Computed values

compound & symmetry & case & functional & remark & result \\
\hline
NaInO2 & R-3m & electrons & HSE06+SOC & - & 600 K Seebeck coefficient when doped to 1e+18 carriers per cubic centimeter -431 uV/K; 600 K Seebeck coefficient when doped to 1e+19 carriers per cubic centimeter -239 uV/K; 600 K Seebeck coefficient when doped to 1e+20 carriers per cubic centimeter -84 uV/K \\
GaInCu$_2$Te$_4$ & I-4 & electrons as charge carriers & HSE06+SOC & - & 600 K Seebeck coefficient when doped to 1e+18 carriers per cubic centimeter -359 uV/K; 600 K Seebeck coefficient when doped to 1e+19 carriers per cubic centimeter -212 uV/K; 600 K Seebeck coefficient when doped to 1e+20 carriers per cubic centimeter -143 uV/K \\
InSbTe$_3$ & R3m & electrons as charge carriers & r²SCAN+SOC & The undoped crystal's own electrons and holes change the coefficient by 10 μV/K or more up to 10¹⁹ per cm³ at 300 K, up to 10²⁰ at 600 K and up to 10²⁰ at 900 K, and the second set's often at heavier doping and lower temperature too. Those values hang on the overlap, and on giving electrons and holes the same relaxation time. r2SCAN can close a real gap. HSE06 gives these bands a gap of 0.12 eV & 600 K Seebeck coefficient when doped to 1e+18 carriers per cubic centimeter -86 uV/K; 600 K Seebeck coefficient when doped to 1e+19 carriers per cubic centimeter -105 uV/K; 600 K Seebeck coefficient when doped to 1e+20 carriers per cubic centimeter -170 uV/K; 600 K Seebeck coefficient when doped to 1e+21 carriers per cubic centimeter -79 uV/K \\
LiOH·H$_2$O & C2/m & electrons as charge carriers & r²SCAN+SOC & - & 600 K Seebeck coefficient when doped to 1e+18 carriers per cubic centimeter -509 uV/K; 600 K Seebeck coefficient when doped to 1e+19 carriers per cubic centimeter -313 uV/K; 600 K Seebeck coefficient when doped to 1e+20 carriers per cubic centimeter -135 uV/K \\
ScGe$_2$TaO$_8$ & I-4m2 & electrons as charge carriers & r²SCAN+SOC & - & 600 K Seebeck coefficient when doped to 1e+18 carriers per cubic centimeter -740 uV/K; 600 K Seebeck coefficient when doped to 1e+19 carriers per cubic centimeter -541 uV/K; 600 K Seebeck coefficient when doped to 1e+20 carriers per cubic centimeter -345 uV/K; 600 K Seebeck coefficient when doped to 1e+21 carriers per cubic centimeter -160 uV/K \\
SbF5 & C2/c & holes & r²SCAN+SOC & The holes are so heavy that they may hop rather than move in bands, which the calculation assumes & 600 K Seebeck coefficient when doped to 1e+18 carriers per cubic centimeter 863 uV/K; 600 K Seebeck coefficient when doped to 1e+19 carriers per cubic centimeter 665 uV/K; 600 K Seebeck coefficient when doped to 1e+20 carriers per cubic centimeter 466 uV/K; 600 K Seebeck coefficient when doped to 1e+21 carriers per cubic centimeter 266 uV/K \\
KSr$_4$B$_3$O$_9$ & Ama2 & holes & r²SCAN+SOC & The holes are so heavy that they may hop rather than move in bands, which the calculation assumes & 600 K Seebeck coefficient when doped to 1e+18 carriers per cubic centimeter 756 uV/K; 600 K Seebeck coefficient when doped to 1e+19 carriers per cubic centimeter 558 uV/K; 600 K Seebeck coefficient when doped to 1e+20 carriers per cubic centimeter 359 uV/K; 600 K Seebeck coefficient when doped to 1e+21 carriers per cubic centimeter 157 uV/K \\
W$_2$Ta$_2$O$_{11}$ & R-3m & electrons as charge carriers & HSE06+SOC & - & 600 K Seebeck coefficient when doped to 1e+18 carriers per cubic centimeter -563 uV/K; 600 K Seebeck coefficient when doped to 1e+19 carriers per cubic centimeter -366 uV/K; 600 K Seebeck coefficient when doped to 1e+20 carriers per cubic centimeter -185 uV/K; 600 K Seebeck coefficient when doped to 1e+21 carriers per cubic centimeter -86 uV/K \\
Mo$_3$CsS$_3$ & P6$_3$/m & holes & HSE06+SOC & - & 600 K Seebeck coefficient when doped to 1e+18 carriers per cubic centimeter -2 uV/K; 600 K Seebeck coefficient when doped to 1e+19 carriers per cubic centimeter 0 uV/K; 600 K Seebeck coefficient when doped to 1e+20 carriers per cubic centimeter 5 uV/K \\
SnY$_2$Te$_4$ & C2/m & holes & HSE06+SOC & - & 600 K Seebeck coefficient when doped to 1e+18 carriers per cubic centimeter 523 uV/K; 600 K Seebeck coefficient when doped to 1e+19 carriers per cubic centimeter 330 uV/K; 600 K Seebeck coefficient when doped to 1e+20 carriers per cubic centimeter 157 uV/K; 600 K Seebeck coefficient when doped to 1e+21 carriers per cubic centimeter 51 uV/K \\
InBr$_3$ & C2/m & holes & r²SCAN+SOC & - & 600 K Seebeck coefficient when doped to 1e+18 carriers per cubic centimeter 789 uV/K; 600 K Seebeck coefficient when doped to 1e+19 carriers per cubic centimeter 591 uV/K; 600 K Seebeck coefficient when doped to 1e+20 carriers per cubic centimeter 393 uV/K; 600 K Seebeck coefficient when doped to 1e+21 carriers per cubic centimeter 198 uV/K \\
zinc-blende Ge$_{0.5}$Si$_{0.5}$ & F-43m & electrons as charge carriers & r²SCAN+SOC & The undoped crystal's own electrons and holes change the coefficient by 10 μV/K or more up to 10¹⁹ per cm³ at 900 K, and the second set's often at heavier doping and lower temperature too. Those values hang on the gap, and on giving electrons and holes the same relaxation time. r2SCAN usually makes a gap too narrow. HSE06 gives these bands a gap of 1.04 eV & 600 K Seebeck coefficient when doped to 1e+18 carriers per cubic centimeter -598 uV/K; 600 K Seebeck coefficient when doped to 1e+19 carriers per cubic centimeter -405 uV/K; 600 K Seebeck coefficient when doped to 1e+20 carriers per cubic centimeter -214 uV/K; 600 K Seebeck coefficient when doped to 1e+21 carriers per cubic centimeter -78 uV/K \\
Na2Se2 & P63/mmc & holes & HSE06+SOC & - & 600 K Seebeck coefficient when doped to 1e+18 carriers per cubic centimeter 657 uV/K; 600 K Seebeck coefficient when doped to 1e+19 carriers per cubic centimeter 461 uV/K; 600 K Seebeck coefficient when doped to 1e+20 carriers per cubic centimeter 283 uV/K; 600 K Seebeck coefficient when doped to 1e+21 carriers per cubic centimeter 146 uV/K \\
WIn$_2$Ba$_3$O$_9$ & P-3m1 & electrons as charge carriers & HSE06+SOC & - & 600 K Seebeck coefficient when doped to 1e+18 carriers per cubic centimeter -796 uV/K; 600 K Seebeck coefficient when doped to 1e+19 carriers per cubic centimeter -597 uV/K; 600 K Seebeck coefficient when doped to 1e+20 carriers per cubic centimeter -398 uV/K; 600 K Seebeck coefficient when doped to 1e+21 carriers per cubic centimeter -196 uV/K \\
NbZrO$_4$F & P222$_1$ & electrons as charge carriers & r²SCAN+SOC & - & 600 K Seebeck coefficient when doped to 1e+18 carriers per cubic centimeter -733 uV/K; 600 K Seebeck coefficient when doped to 1e+19 carriers per cubic centimeter -535 uV/K; 600 K Seebeck coefficient when doped to 1e+20 carriers per cubic centimeter -337 uV/K; 600 K Seebeck coefficient when doped to 1e+21 carriers per cubic centimeter -151 uV/K \\
LiInGeO4 & Pnma & holes & r²SCAN+SOC & - & 600 K Seebeck coefficient when doped to 1e+18 carriers per cubic centimeter 770 uV/K; 600 K Seebeck coefficient when doped to 1e+19 carriers per cubic centimeter 571 uV/K; 600 K Seebeck coefficient when doped to 1e+20 carriers per cubic centimeter 374 uV/K; 600 K Seebeck coefficient when doped to 1e+21 carriers per cubic centimeter 186 uV/K \\
double perovskite InNaCs$_2$F$_6$ & - & holes & r²SCAN+SOC & The holes are so heavy that they may hop rather than move in bands, which the calculation assumes & 600 K Seebeck coefficient when doped to 1e+18 carriers per cubic centimeter 920 uV/K; 600 K Seebeck coefficient when doped to 1e+19 carriers per cubic centimeter 721 uV/K; 600 K Seebeck coefficient when doped to 1e+20 carriers per cubic centimeter 523 uV/K; 600 K Seebeck coefficient when doped to 1e+21 carriers per cubic centimeter 327 uV/K \\
La$_3$BO$_3$N$_2$ & Pnma & holes & HSE06+SOC & - & 600 K Seebeck coefficient when doped to 1e+18 carriers per cubic centimeter 649 uV/K; 600 K Seebeck coefficient when doped to 1e+19 carriers per cubic centimeter 451 uV/K; 600 K Seebeck coefficient when doped to 1e+20 carriers per cubic centimeter 259 uV/K; 600 K Seebeck coefficient when doped to 1e+21 carriers per cubic centimeter 95 uV/K \\
MgCaGeO$_4$ olivine & - & holes & r²SCAN+SOC & - & 600 K Seebeck coefficient when doped to 1e+18 carriers per cubic centimeter 802 uV/K; 600 K Seebeck coefficient when doped to 1e+19 carriers per cubic centimeter 604 uV/K; 600 K Seebeck coefficient when doped to 1e+20 carriers per cubic centimeter 406 uV/K; 600 K Seebeck coefficient when doped to 1e+21 carriers per cubic centimeter 213 uV/K \\
SnMgO$_3$ & R3c & electrons as charge carriers & r²SCAN+SOC & - & 600 K Seebeck coefficient when doped to 1e+18 carriers per cubic centimeter -440 uV/K; 600 K Seebeck coefficient when doped to 1e+19 carriers per cubic centimeter -247 uV/K; 600 K Seebeck coefficient when doped to 1e+20 carriers per cubic centimeter -90 uV/K \\
Ag$_2$SiTe$_3$ & Cmc2$_1$ & holes & HSE06+SOC & - & 600 K Seebeck coefficient when doped to 1e+18 carriers per cubic centimeter 556 uV/K; 600 K Seebeck coefficient when doped to 1e+19 carriers per cubic centimeter 363 uV/K; 600 K Seebeck coefficient when doped to 1e+20 carriers per cubic centimeter 199 uV/K; 600 K Seebeck coefficient when doped to 1e+21 carriers per cubic centimeter 76 uV/K \\
Sn$_2$BaO$_3$ & Imma & holes & r²SCAN+SOC & The undoped crystal's own electrons and holes change the coefficient by 10 μV/K or more up to 10¹⁸ per cm³ at 900 K, and the second set's often at heavier doping and lower temperature too. Those values hang on the gap, and on giving electrons and holes the same relaxation time. r2SCAN usually makes a gap too narrow. HSE06 gives these bands a gap of 1.28 eV & 600 K Seebeck coefficient when doped to 1e+18 carriers per cubic centimeter 582 uV/K; 600 K Seebeck coefficient when doped to 1e+19 carriers per cubic centimeter 386 uV/K; 600 K Seebeck coefficient when doped to 1e+20 carriers per cubic centimeter 199 uV/K; 600 K Seebeck coefficient when doped to 1e+21 carriers per cubic centimeter 53 uV/K \\
WO3 & Pbcm & holes & r²SCAN+SOC & - & 600 K Seebeck coefficient when doped to 1e+18 carriers per cubic centimeter 748 uV/K; 600 K Seebeck coefficient when doped to 1e+19 carriers per cubic centimeter 549 uV/K; 600 K Seebeck coefficient when doped to 1e+20 carriers per cubic centimeter 352 uV/K; 600 K Seebeck coefficient when doped to 1e+21 carriers per cubic centimeter 168 uV/K \\
ordered InTe$_{0.5}$Se$_{0.5}$ & P-6m2 & electrons as charge carriers & HSE06+SOC & - & 600 K Seebeck coefficient when doped to 1e+18 carriers per cubic centimeter -310 uV/K; 600 K Seebeck coefficient when doped to 1e+19 carriers per cubic centimeter -139 uV/K; 600 K Seebeck coefficient when doped to 1e+20 carriers per cubic centimeter -45 uV/K \\
Li$_5$NCl$_2$ & R-3m & electrons as charge carriers & r²SCAN+SOC & - & 600 K Seebeck coefficient when doped to 1e+18 carriers per cubic centimeter -594 uV/K; 600 K Seebeck coefficient when doped to 1e+19 carriers per cubic centimeter -396 uV/K; 600 K Seebeck coefficient when doped to 1e+20 carriers per cubic centimeter -209 uV/K; 600 K Seebeck coefficient when doped to 1e+21 carriers per cubic centimeter -72 uV/K \\
RbSbO2 & C2/c & holes & HSE06+SOC & - & 600 K Seebeck coefficient when doped to 1e+18 carriers per cubic centimeter 783 uV/K; 600 K Seebeck coefficient when doped to 1e+19 carriers per cubic centimeter 584 uV/K; 600 K Seebeck coefficient when doped to 1e+20 carriers per cubic centimeter 386 uV/K; 600 K Seebeck coefficient when doped to 1e+21 carriers per cubic centimeter 185 uV/K \\
YLaO$_3$ & Imma & electrons as charge carriers & HSE06+SOC & - & 600 K Seebeck coefficient when doped to 1e+18 carriers per cubic centimeter -558 uV/K; 600 K Seebeck coefficient when doped to 1e+19 carriers per cubic centimeter -361 uV/K; 600 K Seebeck coefficient when doped to 1e+20 carriers per cubic centimeter -178 uV/K; 600 K Seebeck coefficient when doped to 1e+21 carriers per cubic centimeter -71 uV/K \\
LaH$_3$ & Fm-3m & holes & HSE06+SOC & - & 600 K Seebeck coefficient when doped to 1e+18 carriers per cubic centimeter 43 uV/K; 600 K Seebeck coefficient when doped to 1e+19 carriers per cubic centimeter 159 uV/K; 600 K Seebeck coefficient when doped to 1e+20 carriers per cubic centimeter 74 uV/K \\
TiSrGeO$_5$ & P2$_1$/c & holes & r²SCAN+SOC & - & 600 K Seebeck coefficient when doped to 1e+18 carriers per cubic centimeter 804 uV/K; 600 K Seebeck coefficient when doped to 1e+19 carriers per cubic centimeter 606 uV/K; 600 K Seebeck coefficient when doped to 1e+20 carriers per cubic centimeter 408 uV/K; 600 K Seebeck coefficient when doped to 1e+21 carriers per cubic centimeter 212 uV/K \\
beta-berlinite (AlPO$_4$) & - & electrons as charge carriers & HSE06+SOC & - & 600 K Seebeck coefficient when doped to 1e+18 carriers per cubic centimeter -502 uV/K; 600 K Seebeck coefficient when doped to 1e+19 carriers per cubic centimeter -306 uV/K; 600 K Seebeck coefficient when doped to 1e+20 carriers per cubic centimeter -133 uV/K \\
NbSe$_2$Cl$_2$ & P-1 & holes & r²SCAN+SOC & The undoped crystal's own electrons and holes change the coefficient by 10 μV/K or more up to 10¹⁸ per cm³ at 900 K, and the second set's often at heavier doping and lower temperature too. Those values hang on the gap, and on giving electrons and holes the same relaxation time. r2SCAN usually makes a gap too narrow. HSE06 gives these bands a gap of 1.87 eV & 600 K Seebeck coefficient when doped to 1e+18 carriers per cubic centimeter 727 uV/K; 600 K Seebeck coefficient when doped to 1e+19 carriers per cubic centimeter 529 uV/K; 600 K Seebeck coefficient when doped to 1e+20 carriers per cubic centimeter 331 uV/K; 600 K Seebeck coefficient when doped to 1e+21 carriers per cubic centimeter 133 uV/K \\
InS & R3m & electrons & HSE06+SOC & - & 600 K Seebeck coefficient when doped to 1e+18 carriers per cubic centimeter -369 uV/K; 600 K Seebeck coefficient when doped to 1e+19 carriers per cubic centimeter -184 uV/K; 600 K Seebeck coefficient when doped to 1e+20 carriers per cubic centimeter -68 uV/K \\